DFT results

At the LDA level, In substituting for Hg (InHg) in KHgAs in P63/mmc, hexagonal (1 out of 8) (remark: doubtful: it includes the strain energy of another functional's geometry) shows a substitution energy of 0.45 eV.
According to MACE-MPA-0 (machine-learned potential), W substituting for Zr (site 2 of 2) in HfZr2TiN4 in P2/m (1 in 8) has a substitution energy of 3.04 eV.
At the PBEsol level, Se substituting for Te (SeTe) in a sheet of hafnium silicon telluride (HfSiTe) (+0.5% in-plane biaxial strain, 1 in 8 substituted) (remark: doubtful) shows a substitution energy of -0.81 eV.
According to r2SCAN+D3(BJ), Ge substituting for In (GeIn) in indium antimonide (InSb) in P3m1, trigonal (1 out of 18) (remark: doubtful: it includes the strain energy of another functional's geometry) has a substitution energy of 1.17 eV.
At the optB88-vdW level, Ge substituting for Si (GeSi) (10-fold site) in pentatantalum trisilicide (Ta5Si3) in Fmmm, orthorhombic (1 out of 12) (remark: doubtful: it includes the strain energy of another functional's geometry) shows a substitution energy of 0.55 eV.
At the PBE level, Cu substituting for Pd (CuPd) in PdCd3 in Pm-3m, cubic (1 out of 8) (remark: doubtful: it includes the strain energy of another functional's geometry) shows a substitution energy of 1.14 eV.
According to r²SCAN, Al substituting for Zn (AlZn) (site 3 of 3) in CoZn3O4 in Pm, monoclinic (1 out of 12) (remark: doubtful: it includes the strain energy of another functional's geometry) has a substitution energy of -2.67 eV.
At the PBEsol level, P substituting for Ge (PGe) (site 1 of 3) in ordered Si0.5Ge0.375Sn0.125 in P3m1, trigonal (1 out of 12) shows a substitution energy of 0.34 eV.
At the PBE level, Ti substituting for W (next to 2 C and 4 N) in Nb2W2CN3 in Pm (1 in 6) (remark: doubtful: it includes the strain energy of another functional's geometry) shows a substitution energy of -2.57 eV.
At the PET-OMat-S (machine-learned potential) level, In substituting for Cd (InCd) (site 1 of 3) in ordered Cd0.75Zn0.25Se in P3m1, trigonal (1 out of 12) shows a substitution energy of 0.48 eV.
According to MACE-MPA-0+D3(BJ) (machine-learned potential), O substituting for N (ON) (site 3 of 3) in Ga2Al2N3P in Pm, monoclinic (1 out of 12) has a substitution energy of -1.67 eV.
At the PET-OMat-S+D3(BJ) (machine-learned potential) level, Bi substituting for Se (BiSe) (site 2 of 5) in ordered HfSnS1.5Se2.5 in Pm, monoclinic (1 out of 10) shows a substitution energy of 1.24 eV.
At the RPBE level, C substituting for N (next to 2 Al and 4 Ga) in Al2GaN3 in I4/mmm (1 in 15) (remark: doubtful: it includes the strain energy of another functional's geometry) shows a substitution energy of 3.11 eV.
According to AM05, Cl substituting for Se (ClSe) in ZrSSe in Imma, orthorhombic (1 out of 8) (remark: doubtful: it includes the strain energy of another functional's geometry) has a substitution energy of -0.91 eV.
At the PBEsol level, Au substituting for Pt (AuPt) in PtPdSi in I-4m2, tetragonal (1 out of 8) (remark: doubtful) shows a substitution energy of 1.34 eV.
At the PET-MAD-S 1.6 (machine-learned potential) level, Al substituting for Cd (AlCd) (site 1 of 3) in ordered Cd0.75Hg0.25Se in P3m1, trigonal (1 out of 12) shows a substitution energy of -0.44 eV.
At the MACE-MPA-0 (machine-learned potential) level, Cd substituting for Bi in a sheet of SnBiSbSe4 (1 in 4) shows a substitution energy of -0.06 eV.
At the LDA level, Pb substituting for Al (PbAl) (site 3 of 3) in ordered Ga0.5Al1.5BN3 in Cm, monoclinic (1 out of 9) (remark: doubtful: it includes the strain energy of another functional's geometry) shows a substitution energy of 7.66 eV.
According to LDA, Bi substituting for Sn in Si2GeSn in P-4m2 (under +0.75% of biaxial strain in the (001) plane, 1 in 8) (remark: doubtful: it includes the strain energy of another functional's geometry) has a substitution energy of 1.02 eV.
At the r2SCAN+rVV10 level, Cd substituting for In (CdIn) (next to 1 In and 3 Te) in ordered In0.75Ga0.25Te0.5Se0.5 in P3m1, trigonal (1 out of 12) (remark: doubtful: it includes the strain energy of another functional's geometry) shows a substitution energy of 0.79 eV.
At the PBE level, Hg substituting for Al (HgAl) in chalcopyrite silver aluminium selenide (1 out of 8) shows a substitution energy of 2.54 eV.
At the MS2 level, O substituting for N (ON) in molybdenum mononitride (MoN) in P63/mmc, hexagonal (1 out of 16) (remark: doubtful: it includes the strain energy of another functional's geometry) shows a substitution energy of -0.59 eV.
At the PBEsol level, Ta substituting for vanadium (Ta_V) in VCoSi in I-4m2, tetragonal (ε_biaxial = -1%, strain plane (001) in the ordered-cell basis, doping level 1/8) shows a substitution energy of 0.07 eV.
At the PBEsol level, Hf substituting for Sc (HfSc) (site 3 of 3) in Sc5GaN6 in P-3m1, trigonal (1 out of 20) (remark: doubtful) shows a substitution energy of -0.59 eV.
According to SevenNet-l3i5 (machine-learned potential), Hf substituting for Zr (HfZr) in monoclinic zirconium dioxide (1 out of 8) has a substitution energy of -0.60 eV.
According to PET-OMAD-S (machine-learned potential), Cu substituting for Pt (CuPt) in C15 CaPt2 in Fd-3m, cubic (1 out of 16) has a substitution energy of 0.73 eV.
According to r²SCAN, Mg substituting for In in Sc2InN3 in P-3m1 (under +3% of biaxial strain in the (0001) plane ({111} on the underlying cubic axes), 1 in 4) (remark: doubtful: it includes the strain energy of another functional's geometry) has a substitution energy of -0.91 eV.
According to r²SCAN, B substituting for Al (BAl) in CoNi3Al4 in Im-3m, cubic (1 out of 16) (remark: doubtful: it includes the strain energy of another functional's geometry) has a substitution energy of 3.32 eV.
According to PBE, Cu substituting for Zn (CuZn) (next to 3 S and 1 Te) in ordered ZnS0.5Te0.5 in R3m, rhombohedral (1 out of 14) (remark: doubtful: it includes the strain energy of another functional's geometry) has a substitution energy of 1.08 eV.
According to r²SCAN, Na substituting for Sr in Li2Sr in Fd-3m (1 in 16) (remark: doubtful: it includes the strain energy of another functional's geometry) has a substitution energy of 0.07 eV.
According to LAK, Bi substituting for Nb (BiNb) (next to 6 N) in TaNb2CN2 in P3m1, trigonal (1 out of 8) (remark: doubtful: it includes the strain energy of another functional's geometry) has a substitution energy of 7.52 eV.
According to r2SCAN+rVV10, Mg substituting for Al (MgAl) in scandium aluminate (ScAlO3) in R3c, rhombohedral (1 out of 8) (remark: doubtful: it includes the strain energy of another functional's geometry) has a substitution energy of 3.81 eV.